Compound & Space group & Case & Method & Remark & Result \\
\hline
Mg$_{4}$SnSiO$_{8}$ & F$\bar{4}$3m & - & SOGGA11 & - & polycrystalline P-wave velocity 7.389 km/s; polycrystalline transverse sound velocity 4.036 km/s; Debye temperature derived from elastic moduli 608.5 K \\
Ti$_{6}$Sn$_{2}$O & P$\bar{3}$m1 & - & MACE-MPA-0 (machine-learned potential) & - & volume 16.2 Å³ per atom \\
SrTiSb & I4/mmm & - & LDA & - & DOS within ~0.2 eV of E$_{F}$ 1.169 states/eV per atom \\
CN & Pnnm & uniaxial [010] strain of -0.5% & B3LYP & - & lowest optical-branch frequency at the BZ center (negative for an imaginary mode) 284.8 cm^-1 \\
MgBeZn$_{2}$Te$_{4}$ & R3m & - & HSE06 & - & computed VBM–CBM gap 2.58 eV \\
Hf$_{2}$MoPd & P4/mmm & - & PET-MAD-S 1.6 (machine-learned potential) & without LO-TO splitting & top zone-centre optical mode 210 cm^-1 \\
GeSi$_{8}$C & R3m & (10$\bar{1}$0) biaxial strain, ε = +1% & PBEsol & without LO-TO splitting & top zone-centre optical mode 713 cm^-1 \\
Cd$_{7}$Se$_{3}$Te$_{4}$ & R3m & at the lattice parameters of Hg$_{7}$Se$_{3}$Te$_{4}$ & r2SCAN & - & lowest optical-branch frequency at the BZ center (negative for an imaginary mode) 17.37 cm^-1 \\
YNiGa & P6$_{3}$/mmc & - & r2SCAN & - & volume 18.5 Å³ per atom \\
FePtP & P4/nmm & - & HSE06 & without LO-TO splitting & top zone-centre optical mode 497 cm^-1 \\
Au$_{2}$CrO$_{2}$ & P$\bar{3}$m1 & (0001) biaxial strain, ε = -1% & MS-PBEl & doubtful & DOS within ~0.2 eV of E$_{F}$ 0.380 states/eV per atom \\
dipotassium diselenide & P6$_{3}$/mmc & - & r2SCAN & doubtful & average electronic part of the relative permittivity 3.679; long-wavelength refractive index n$_{∞}$ averaged over polarisation directions 1.918 \\